Relaxed structures from a DFT study of a free-standing (111) film of 10 cation layers cut from polar orthorhombic (Pca21) Hf0.5Zr0.5O2; polar axis c, Hf and Zr in alternate planes, with 1 × (F⁻ added on the positive face and O replaced by F on the negative face) per 45 Å² cell

They can include metastable forms, forms that only their symmetry keeps from distorting, and reference structures, such as a clean host or a free molecule. Many lattices were held, and may come from another functional. Learned potentials proposed many of the starting structures, and made any amorphous part.

A film (2 F, 20 Hf, 79 O and 20 Zr atoms), relaxed in r2SCAN+rVV10:
121
Lattice="7.1419 0 0 3.5415 6.3552 0 0 0 43.2" pbc="T T F"
F 5.984 4.631 7.014
O 0.813 0.288 7.544
O 8.746 5.765 7.573
O 3.679 2.585 7.723
Zr 3.547 4.938 8.223
Zr 1.848 1.724 8.448
O 6.907 2.585 8.444
Hf 5.243 1.338 8.479
Hf 7.201 4.669 8.575
O 3.387 0.326 9.112
O 9.074 3.762 9.247
O 5.087 4.672 9.494
O 6.373 0.061 9.729
O 4.649 2.085 10.377
O 1.6 1.449 10.484
O 7.254 4.655 10.773
Zr 3.495 0.481 11.252
Zr 5.36 3.736 11.336
Hf 8.826 3.39 11.406
Hf 7.184 0.265 11.547
O 3.344 4.527 11.635
O 6.976 2.323 12.038
O 5.462 5.8 12.226
O 5.182 0.241 12.348
O 2.865 2.062 12.592
O 8.186 4.104 13.341
O 5.167 3.46 13.449
O 7.264 0.316 13.773
Zr 7.04 2.496 14.178
Zr 8.929 5.737 14.288
Hf 5.238 5.389 14.37
O 3.371 0.184 14.511
Hf 3.599 2.287 14.476
O 3.383 4.332 14.998
O 5.456 1.46 15.16
O 1.606 2.237 15.269
O 6.427 4.082 15.551
O 4.618 6.105 16.303
O 8.724 5.48 16.395
O 3.676 2.328 16.712
Zr 3.456 4.509 17.134
Zr 1.801 1.402 17.226
Hf 5.251 1.051 17.312
O 6.931 2.195 17.445
Hf 7.155 4.304 17.426
O 6.941 6.348 17.944
O 9.011 3.474 18.105
O 5.163 4.244 18.221
O 9.981 6.097 18.498
O 4.635 1.765 19.247
O 1.596 1.139 19.339
O 7.232 4.342 19.662
Zr 3.471 0.169 20.079
Zr 5.358 3.415 20.176
Hf 8.807 3.064 20.26
O 3.345 4.209 20.39
Hf 3.569 6.318 20.373
O 6.956 2.007 20.892
O 5.425 5.489 21.052
O 8.719 6.259 21.168
O 2.856 1.756 21.444
O 8.192 3.778 22.195
O 5.152 3.154 22.288
O 0.105 0.001 22.61
Zr 7.027 2.183 23.026
Zr 8.913 5.43 23.124
Hf 5.221 5.079 23.206
Hf 3.583 1.977 23.32
O 6.9 6.223 23.337
O 3.37 4.021 23.84
O 5.438 1.149 24
O 1.592 1.916 24.114
O 6.412 3.771 24.392
O 4.609 5.791 25.142
O 8.707 5.17 25.236
O 3.66 2.015 25.558
Zr 3.441 4.199 25.974
Zr 1.785 1.088 26.069
Hf 5.235 0.739 26.158
O 6.916 1.882 26.282
Hf 7.136 3.992 26.267
O 6.926 6.034 26.791
O 1.851 3.165 26.946
O 5.148 3.931 27.064
O 9.972 5.785 27.337
O 4.626 1.451 28.092
O 1.578 0.83 28.182
O 7.212 4.024 28.51
Zr 6.996 6.207 28.926
Zr 5.336 3.108 29.025
Hf 1.65 2.749 29.092
O 3.329 3.895 29.228
Hf 3.55 6.003 29.216
O 6.937 1.693 29.739
O 5.401 5.186 29.899
O 8.703 5.933 30.004
O 2.86 1.452 30.274
O 8.206 3.434 31.041
O 5.154 2.865 31.148
O 3.619 6.046 31.458
Zr 7.011 1.874 31.86
Zr 8.897 5.096 31.968
Hf 3.565 1.684 32.146
Hf 5.188 4.791 32.095
O 6.887 5.911 32.165
O 3.353 3.698 32.706
O 5.403 0.854 32.825
O 1.591 1.542 32.945
O 6.458 3.467 33.235
O 8.703 4.914 34.049
O 4.565 5.488 34.02
O 3.651 1.74 34.414
Hf 5.148 0.39 34.889
Zr 1.737 0.864 34.891
Zr 3.431 3.852 34.906
Hf 6.989 3.742 35.132
O 6.855 1.477 35.167
O 6.873 5.864 35.624
O 1.699 2.901 35.685
O 5.134 3.545 35.868
F 9.862 5.474 36.186

A film (2 F, 20 Hf, 79 O and 20 Zr atoms), relaxed in r2SCAN+rVV10:
121
Lattice="7.1419 0 0 3.5415 6.3552 0 0 0 43.2" pbc="T T F"
F 8.38 3.402 6.998
O 0.99 0.151 7.484
O 8.758 5.866 7.592
O 3.698 2.623 7.763
Zr 1.791 1.78 8.324
Zr 3.471 4.963 8.267
Hf 5.157 1.38 8.534
O 6.811 2.571 8.598
Hf 7.343 4.604 8.628
O 3.38 0.287 9.104
O 5.179 4.575 9.329
O 9.105 3.804 9.369
O 6.423 0.056 9.716
O 1.597 1.468 10.443
O 4.593 2.085 10.43
O 7.27 4.664 10.768
Zr 3.467 0.479 11.232
Zr 5.371 3.751 11.292
Hf 8.847 3.372 11.438
Hf 7.187 0.29 11.544
O 3.379 4.529 11.604
O 6.967 2.336 12.031
O 5.454 5.797 12.2
O 5.18 0.228 12.329
O 2.833 2.048 12.611
O 8.183 4.106 13.349
O 5.161 3.46 13.429
O 7.265 0.324 13.765
Zr 7.03 2.502 14.175
Zr 8.923 5.749 14.277
Hf 5.23 5.384 14.36
O 3.364 0.182 14.502
Hf 3.593 2.29 14.478
O 3.378 4.336 14.989
O 5.448 1.461 15.156
O 1.596 2.242 15.273
O 6.41 4.081 15.549
O 4.613 6.104 16.296
O 8.714 5.481 16.39
O 3.668 2.329 16.709
Zr 3.447 4.511 17.129
Zr 1.79 1.402 17.223
Hf 5.242 1.051 17.312
O 6.921 2.196 17.442
Hf 7.145 4.305 17.424
O 6.932 6.35 17.944
O 9.001 3.477 18.104
O 5.153 4.245 18.219
O 9.975 6.099 18.495
O 4.628 1.765 19.247
O 1.586 1.143 19.34
O 7.221 4.344 19.661
Zr 3.459 0.172 20.08
Zr 5.345 3.418 20.176
Hf 8.796 3.067 20.26
O 3.334 4.212 20.39
Hf 3.557 6.321 20.373
O 6.945 2.01 20.895
O 5.413 5.493 21.054
O 8.708 6.26 21.169
O 2.847 1.761 21.446
O 8.183 3.781 22.198
O 5.141 3.16 22.291
O 0.092 0.004 22.613
Zr 7.015 2.188 23.03
Zr 8.9 5.434 23.129
Hf 5.209 5.083 23.211
Hf 3.57 1.982 23.324
O 6.889 6.228 23.339
O 3.358 4.026 23.847
O 5.425 1.155 24.005
O 1.58 1.919 24.119
O 6.403 3.777 24.397
O 4.599 5.795 25.149
O 8.695 5.176 25.243
O 3.646 2.019 25.565
Zr 3.429 4.204 25.981
Zr 1.771 1.093 26.077
Hf 5.222 0.745 26.165
O 6.904 1.888 26.288
Hf 7.123 3.998 26.274
O 6.914 6.04 26.801
O 1.838 3.172 26.954
O 5.135 3.935 27.073
O 9.962 5.792 27.345
O 4.615 1.456 28.102
O 1.566 0.838 28.192
O 7.199 4.03 28.521
Zr 6.982 6.214 28.936
Zr 5.322 3.114 29.036
Hf 1.636 2.756 29.103
O 3.316 3.902 29.238
Hf 3.536 6.01 29.226
O 6.924 1.7 29.752
O 5.386 5.194 29.911
O 8.69 5.939 30.016
O 2.849 1.459 30.286
O 8.194 3.441 31.054
O 5.14 2.874 31.161
O 3.605 6.053 31.472
Zr 6.997 1.882 31.874
Zr 8.883 5.104 31.982
Hf 5.174 4.799 32.109
Hf 3.55 1.692 32.159
O 6.873 5.918 32.178
O 3.339 3.705 32.721
O 5.388 0.863 32.84
O 1.577 1.55 32.96
O 6.444 3.475 33.249
O 4.551 5.496 34.035
O 8.689 4.922 34.063
O 3.636 1.748 34.429
Hf 5.133 0.398 34.904
Zr 1.722 0.872 34.906
Zr 3.417 3.86 34.921
Hf 6.974 3.75 35.147
O 6.84 1.484 35.183
O 6.859 5.872 35.64
O 1.684 2.91 35.701
O 5.12 3.553 35.884
F 9.847 5.481 36.202
